crystal & case & theory & remark & result \\
\hline
porous OSG (SiCOH) with CH3/Si = 2/3 (Si27C18O45H54 cell) & reaction Si-O + HF → Si-F + H-O of one molecule with one Si-O bond, at one 1.64 Å bond picked for a low transition state, with the attacked Si bonded to 3 O and 1 C, and the leaving O to 2 Si at an angle of 128° to the bond, with the molecule beside it, before it reacts & r2SCAN+rVV10 & the glass is a bond-switching model & interatomic distance from the attacked Si center to the leaving-group O 1.68 Å; Si–F distance (attacked atom to the molecule's F) 3.33 Å; F–H distance (F from the molecule, H the transferred atom) 0.96 Å; r(leaving O···transferred H) 1.62 Å \\
SiO2 with an amorphous structure & reaction Si-O + CH3OH → Si-OCH3 + H-O of one molecule with one Si-O bond, at one 1.63 Å bond picked for a low transition state, with the attacked Si bonded to 4 O, and the leaving O to 2 Si at an angle of 125° to the bond, in the product & r2SCAN+rVV10 & a learned potential made the glass & interatomic distance from the attacked Si center to the leaving-group O 3.46 Å; Si–O distance (attacked atom to the molecule's O) 1.63 Å; O–H distance (O from the molecule, H the transferred atom) 1.68 Å; r(leaving O···transferred H) 0.98 Å \\
amorphous silicon oxycarbide with 9% C and no H (modelled as Si42C10O64) & reaction Si-O + H2 → Si-H + H-O of one molecule with one Si-O bond, at one 1.67 Å bond picked for a low transition state, with the attacked Si bonded to 4 O, and the leaving O to 2 Si at an angle of 158° to the bond, in the product & r2SCAN+rVV10 & the glass is a bond-switching model & interatomic distance from the attacked Si center to the leaving-group O 2.79 Å; separation between the Si under attack and the incoming molecule's attacking H 1.47 Å; distance of the transferred hydrogen from the incoming molecule's attacking hydrogen 1.66 Å; r(leaving O···transferred H) 0.97 Å \\
OH-containing amorphous SiO2 (OH/Si molar ratio 1/6, cell composition Si36O75H6) & reaction Si-O + H2O → Si-OH + H-O of one molecule with one Si-O bond, at one 1.63 Å bond picked for a low transition state, with the attacked Si bonded to 4 O, and the leaving O to 2 Si at an angle of 138° to the bond, with the molecule beside it, before it reacts & r2SCAN+rVV10 & the glass is a bond-switching model & interatomic distance from the attacked Si center to the leaving-group O 1.63 Å; Si–O distance (attacked atom to the molecule's O) 3.60 Å; O–H distance (O from the molecule, H the transferred atom) 0.97 Å; r(leaving O···transferred H) 2.72 Å \\